When Ta9Nb2 intermetallic (C2/m) is calculated with DFT-PBEsol, the elastic Debye temperature is 267.5 K.
When CaMg5ZnCu intermetallic (Imm2) is calculated with PET-OMat-S (machine-learned potential), the elastic Debye temperature is 292.2 K.
We ran PET-OMat-S (machine-learned potential) on Sc8Se3Si4Te (R-3m) and found that its elastic Debye temperature is 376.6 K.
When Ta2SbO7F (Cmmm) is calculated with SevenNet-0+D3(BJ) (machine-learned potential), the elastic Debye temperature is 546.6 K.
We ran DFT-PBEsol on NaLi3Cu2As2 (sodium lithium copper arsenide) (Pm) and found that its elastic Debye temperature is 319.1 K.
We ran PET-OMAD-S (machine-learned potential) on Cd6S5Se (C222) and found that its elastic Debye temperature is 204.4 K.
When AgInSTe (Cc) is calculated with DFT-PBEsol, the elastic Debye temperature is 181.5 K.
We ran PET-OMAD-S (machine-learned potential) on HfZrAl intermetallic (P63/mmc) and found that its elastic Debye temperature is 315.6 K.
When MgLu2TiO6 (R-3) is calculated with DFT-PBEsol, the elastic Debye temperature is 466.4 K.
We ran PET-OMat-S (machine-learned potential) on Ni6Pd2Sn3Sb (nickel palladium tin antimonide) (Pmm2) and found that its elastic Debye temperature is 278.2 K.
We ran DFT-PBEsol on Sc3As2Te (C2/m) and found that its elastic Debye temperature is 376.7 K.
When V2W2B3C (Cm) is calculated with PET-OMAD-S (machine-learned potential), the elastic Debye temperature is 648.9 K.
We ran DFT-PBEsol on Co2ZnSi (cobalt zinc silicide) (P4/mmm) and found that its elastic Debye temperature is 507.2 K.
We ran PET-MAD-S 1.6 (machine-learned potential) on Al2AsP (I-42d) and found that its elastic Debye temperature is 447.7 K.
When RbSc5Se8 (rubidium scandium selenide) (C2/m) is calculated with PET-OMat-S (machine-learned potential), the elastic Debye temperature is 256.1 K.
When BeGaSiN3 (Cc) is calculated with DFT-r2SCAN, the elastic Debye temperature is 921.6 K.
When Ti3Cu4Si4 (titanium copper silicide) (Immm) is calculated with PET-OMAD-S (machine-learned potential), the elastic Debye temperature is 493.7 K.
We ran DFT-r2SCAN on Y2ZnGe (yttrium zinc germanide) (C2/m) and found that its elastic Debye temperature is 288.1 K.
When La6Ag5Al intermetallic (Cmmm) is calculated with DFT-PBEsol, the elastic Debye temperature is 150.5 K.
We ran DFT-PBEsol on Sc8PdCu2 intermetallic (C2/m) and found that its elastic Debye temperature is 329.4 K.
When CHf4N5Zr2 (C2/m) is calculated with DFT-PBEsol, the elastic Debye temperature is 566.6 K.
We ran DFT-PBEsol on Cs2CuAuBr6 (cesium copper gold bromide) (I4/mmm) and found that its elastic Debye temperature is 132.2 K.
When Cd5S2Se4Zn (P31m) is calculated with DFT-PBEsol, the elastic Debye temperature is 203.3 K.
We ran CHGNet 0.3.0+D3(BJ) (machine-learned potential) on HfZrMo2O10 (hafnium zirconium molybdenum oxide) (P-1) and found that its elastic Debye temperature is 290.8 K.